According to DFT-PBEsol, a neutral Hg interstitial in CdHgZn2Se4 in P3m1 (32-atom cell) has a largest displacement magnitude among host-lattice atoms of 0.504 angstrom. At the DFT-PBEsol level, a neutral scandium vacancy (V(Sc)) (13-fold site) in Sc₂CS in R3m (supercell size: 28 atoms) shows a largest displacement magnitude among host-lattice atoms of 0.488 angstrom. According to DFT-PBE, a neutral O interstitial in HfZr3O8 in I-42m (24-atom cell) has a largest displacement magnitude among host-lattice atoms of 0.907 angstrom. At the DFT-PBE level, a neutral C interstitial in HfZr3N4 in I4/mmm (32-atom cell) shows a largest displacement magnitude among host-lattice atoms of 1.406 angstrom. According to DFT-PBEsol, a neutral P interstitial in Mg3P2 in P-3m1 (30-atom cell) has a largest displacement magnitude among host-lattice atoms of 1.827 angstrom. According to DFT-r2SCAN, a neutral oxygen self-interstitial (Oᵢ) in MgCdZnO₃ in P2₁/m (supercell size: 24 atoms) has a largest displacement magnitude among host-lattice atoms of 0.705 angstrom. At the DFT-PBE level, a neutral indium self-interstitial (Inᵢ) in In₂GaAlO₆ in P6̄m2 (supercell size: 30 atoms) shows a largest displacement magnitude among host-lattice atoms of 2.338 angstrom. According to DFT-r2SCAN, a neutral Cu interstitial in In5AlN2Sb4 in Pm (24-atom cell) has a largest displacement magnitude among host-lattice atoms of 0.256 angstrom. According to DFT-r2SCAN, a neutral hydrogen interstitial (Hᵢ) in niobium disilicide in P3₂12 (supercell size: 27 atoms) has a largest displacement magnitude among host-lattice atoms of 0.134 angstrom. At the DFT-PBE level, a neutral H interstitial in HfSiSe in P4/nmm (24-atom cell) shows a largest displacement magnitude among host-lattice atoms of 0.157 angstrom. At the DFT-PBE level, a neutral oxygen interstitial (Oᵢ) in CdZn₁₁ in Pmm2 (supercell size: 24 atoms) shows a largest displacement magnitude among host-lattice atoms of 1.410 angstrom. At the DFT-r2SCAN level, a neutral carbon interstitial (Cᵢ) in tantalum digermanide in P3₂12 (supercell size: 27 atoms) shows a largest displacement magnitude among host-lattice atoms of 0.281 angstrom. According to DFT-PBE, a neutral gold self-interstitial (Auᵢ) in SrAu₂ in P6/mmm (supercell size: 36 atoms) has a largest displacement magnitude among host-lattice atoms of 1.296 angstrom. According to rev-vdW-DF2, a neutral molybdenum self-interstitial (Moᵢ) in MoSeTe in P6₃mc (supercell size: 24 atoms) has a largest displacement magnitude among host-lattice atoms of 1.159 angstrom. According to DFT-PBEsol, a neutral barium vacancy (V(Ba)) (20-fold site) in orthorhombic barium orthosilicate in Pnma (supercell size: 28 atoms) has a largest displacement magnitude among host-lattice atoms of 0.245 angstrom. At the DFT-r2SCAN level, a neutral Li interstitial in alpha-cristobalite-like CO2 in P41212 (24-atom cell) shows a largest displacement magnitude among host-lattice atoms of 0.454 angstrom.